Calculated properties

compound & case & method & remark & Zr 3d5/2 binding energy (referenced to the vacuum level of the adsorbate-free surface, calibrated to one measured line) [eV] \\
\hline
bare monoclinic ZrO2(-111) & surface Zr atom (bonded to 6 O, and to C of the adsorbate; 0.9 Å below the adsorbate-free surface's top heavy atom) beside intact adsorbed AlMe2Cl, coverage 0.75 per nm² & HSE06 ΔSCF on r2SCAN+rVV10 geometries & its lab check passed, but had no case like this; its calibration, in a metal, may not carry over; less sure for a transition metal in a compound & 186.95 \\
dimerized (100) surface of Si$_{0.5}$Ge$_{0.5}$ with (2×1) periodicity and one hydrogen atom adsorbed on each dimer atom & Zr atom (in C9H17N2Zr; bonded to 2 N and 5 C, and to Si of the surface) of the adsorbed product of the step Si-H* + ZrCp(NMe2)3 → Si-Zr(C5H5)(NMe2)2* + HNMe2, adsorption density 0.82 nm⁻² & HSE06 ΔSCF on r2SCAN+rVV10 geometries & its lab check passed, but had no case like this; one random arrangement of the alloy; its calibration, in a metal, may not carry over; the product may have lower forms; less sure for a transition metal in a compound & 185.04 \\
a-Al$_2$O$_3$ functionalized with OH at 7.2 groups/nm² & Zr atom (in C11H24N3Zr; bonded to 3 N and 5 C, and to O of the surface) of reacted ZrCp(NMe2)3 (turned into C11H24N3Zr (with H from the slab, on O)), adsorption density 0.45 nm⁻² & PBEsol ΔSCF on r2SCAN+rVV10 geometries & its lab check passed, but had no case like this; one small patch, and a learned potential made the glass; the surface is metastable, as it has a lower form; its calibration, in a metal, may not carry over; other products may be lower; less sure for a transition metal in a compound & 185.97 \\
surface-fluorinated (-111)-oriented monoclinic HfO$_2$ (fluorine areal density 18.3 nm⁻²) & Zr atom (bonded to 4 Cl, and to 3 F of the surface) of intact adsorbed ZrCl4, adsorption density 0.76 nm⁻² & PBEsol ΔSCF on r2SCAN+rVV10 geometries & its lab check passed, but had no case like this; the surface is metastable, as it has a lower form; partly dissociated, with a bond stretched by over 18%; its calibration, in a metal, may not carry over; less sure for a transition metal in a compound & 188.40 \\